Simulation summary

According to LAK on r2SCAN geometries, a Ga atom (bonded to 5 O; 3.98 Å from the defect) at interstitial H (charge -1; as H on metal; nearest metals In at 1.8 Å, In at 2.9 Å, Zn at 3.3 Å, In at 3.4 Å and Zn at 3.5 Å) in reduced-density amorphous InGaZnO$_4$ (ρ = 5.24 g cm⁻³) (remark: such values missed their lab check; a learned potential made the glass; usually not the lowest form at this charge) has a ⁷¹Ga C_Q of 9.4 MHz.